BaSrHfNbO6 (F-43m)
functional: DFT (r2SCAN)
mean Bader atomic volume of barium: 21.5 Å^3
mean Bader atomic volume of strontium: 17.2 Å^3
mean Bader atomic volume of hafnium: 9.9 Å^3
mean Bader atomic volume of niobium: 9.6 Å^3
mean Bader atomic volume of oxygen: 13.4 Å^3

tetragonal Ir4MnTi5 (P4/mmm)
functional: DFT (r2SCAN)
mean Bader atomic volume of titanium: 9.0 Å^3
mean Bader atomic volume of manganese: 15.4 Å^3
mean Bader atomic volume of iridium: 21.0 Å^3

monoclinic ordered Cs1.5Na0.5AgAs (Pm)
functional: r²SCAN+rVV10
mean Bader atomic volume of cesium: 37.8 Å^3
mean Bader atomic volume of sodium: 13.2 Å^3
mean Bader atomic volume of silver: 29.1 Å^3
mean Bader atomic volume of arsenic: 41.9 Å^3

hexagonal Ru3MnY2 (P63/mmc)
functional: DFT (r2SCAN)
mean Bader atomic volume of yttrium: 14.8 Å^3
mean Bader atomic volume of manganese: 14.3 Å^3
mean Bader atomic volume of ruthenium: 21.1 Å^3

orthorhombic Al3CsP6O20 (Aea2)
functional: DFT (r2SCAN)
mean Bader atomic volume of cesium: 37.5 Å^3
mean Bader atomic volume of aluminum: 3.3 Å^3
mean Bader atomic volume of phosphorus: 2.8 Å^3
mean Bader atomic volume of oxygen: 16.5 Å^3

tetragonal Al6AuEu (P4/mmm)
functional: DFT (r2SCAN)
mean Bader atomic volume of europium: 21.0 Å^3
mean Bader atomic volume of gold: 37.7 Å^3
mean Bader atomic volume of aluminum: 16.2 Å^3

Sr2BiGaSe5 (Cmc21)
functional: r²SCAN+rVV10
mean Bader atomic volume of strontium: 19.4 Å^3
mean Bader atomic volume of bismuth: 23.4 Å^3
mean Bader atomic volume of gallium: 14.4 Å^3
mean Bader atomic volume of selenium: 33.7 Å^3

orthorhombic ordered W0.5Mo0.5C (Pmm2)
functional: DFT (r2SCAN)
mean Bader atomic volume of tungsten: 11.4 Å^3
mean Bader atomic volume of molybdenum: 11.2 Å^3
mean Bader atomic volume of carbon: 9.5 Å^3

monoclinic Pd2NiTe4 (C2/m)
functional: DFT (r2SCAN)
mean Bader atomic volume of nickel: 12.4 Å^3
mean Bader atomic volume of palladium: 18.1 Å^3
mean Bader atomic volume of tellurium: 26.8 Å^3

cubic Ti4ON3 (Pm-3m)
functional: DFT (r2SCAN)
mean Bader atomic volume of titanium: 7.9 Å^3
mean Bader atomic volume of oxygen: 10.0 Å^3
mean Bader atomic volume of nitrogen: 11.5 Å^3

orthorhombic ordered K0.5Li0.5NH2 (Pnma)
functional: r²SCAN+rVV10
mean Bader atomic volume of potassium: 19.0 Å^3
mean Bader atomic volume of lithium: 3.2 Å^3
mean Bader atomic volume of nitrogen: 18.6 Å^3
mean Bader atomic volume of hydrogen: 4.0 Å^3

orthorhombic IrRu5Nb2 (Pbam)
functional: DFT (r2SCAN)
mean Bader atomic volume of niobium: 11.8 Å^3
mean Bader atomic volume of ruthenium: 15.1 Å^3
mean Bader atomic volume of iridium: 17.3 Å^3

tetragonal PdRu4Sc5 (P4/mmm)
functional: DFT (r2SCAN)
mean Bader atomic volume of scandium: 10.2 Å^3
mean Bader atomic volume of ruthenium: 22.9 Å^3
mean Bader atomic volume of palladium: 23.1 Å^3

monoclinic BiPbCsTe3 (P21/m)
functional: r²SCAN+rVV10
mean Bader atomic volume of cesium: 40.7 Å^3
mean Bader atomic volume of lead: 31.1 Å^3
mean Bader atomic volume of bismuth: 26.2 Å^3
mean Bader atomic volume of tellurium: 48.3 Å^3

hexagonal Fe12BaO19 (P63/mmc)
functional: r²SCAN+U
mean Bader atomic volume of barium: 21.8 Å^3
mean Bader atomic volume of iron: 8.0 Å^3
mean Bader atomic volume of oxygen: 12.3 Å^3

triclinic C12H28N12O2 (P-1)
functional: r²SCAN+rVV10
mean Bader atomic volume of carbon: 7.8 Å^3
mean Bader atomic volume of hydrogen: 5.5 Å^3
mean Bader atomic volume of oxygen: 15.7 Å^3
mean Bader atomic volume of nitrogen: 12.7 Å^3

monoclinic BiLa2Rb3Se6 (C2/m)
functional: r²SCAN+rVV10
mean Bader atomic volume of rubidium: 28.9 Å^3
mean Bader atomic volume of lanthanum: 22.4 Å^3
mean Bader atomic volume of bismuth: 24.5 Å^3
mean Bader atomic volume of selenium: 39.9 Å^3

orthorhombic AuLa3Ge3 (Imm2)
functional: DFT (r2SCAN)
mean Bader atomic volume of lanthanum: 24.8 Å^3
mean Bader atomic volume of gold: 27.1 Å^3
mean Bader atomic volume of germanium: 26.9 Å^3

orthorhombic PtMg2Sr (Cmcm)
functional: DFT (r2SCAN)
mean Bader atomic volume of strontium: 22.0 Å^3
mean Bader atomic volume of magnesium: 13.9 Å^3
mean Bader atomic volume of platinum: 49.9 Å^3

monoclinic BaCu2Te2O6Cl2 (P21)
functional: r²SCAN+U
mean Bader atomic volume of barium: 24.4 Å^3
mean Bader atomic volume of copper: 11.0 Å^3
mean Bader atomic volume of tellurium: 18.8 Å^3
mean Bader atomic volume of chlorine: 29.0 Å^3
mean Bader atomic volume of oxygen: 14.5 Å^3

triclinic C11H12Br2N2Pd (P-1)
functional: r²SCAN+rVV10
mean Bader atomic volume of nitrogen: 11.6 Å^3
mean Bader atomic volume of hydrogen: 6.0 Å^3
mean Bader atomic volume of palladium: 21.3 Å^3
mean Bader atomic volume of carbon: 10.7 Å^3
mean Bader atomic volume of bromine: 37.4 Å^3

YAgGe2S6 (C2/c)
functional: DFT (r2SCAN)
mean Bader atomic volume of silver: 20.5 Å^3
mean Bader atomic volume of yttrium: 15.0 Å^3
mean Bader atomic volume of germanium: 13.2 Å^3
mean Bader atomic volume of sulfur: 28.2 Å^3

orthorhombic SnInLaCa (Pmmm)
functional: DFT (r2SCAN)
mean Bader atomic volume of calcium: 15.6 Å^3
mean Bader atomic volume of lanthanum: 25.8 Å^3
mean Bader atomic volume of indium: 36.2 Å^3
mean Bader atomic volume of tin: 40.4 Å^3

tetragonal ordered Sr0.75Ca0.25Sn3 (P4/mmm)
functional: DFT (r2SCAN)
mean Bader atomic volume of strontium: 18.8 Å^3
mean Bader atomic volume of calcium: 14.6 Å^3
mean Bader atomic volume of tin: 31.4 Å^3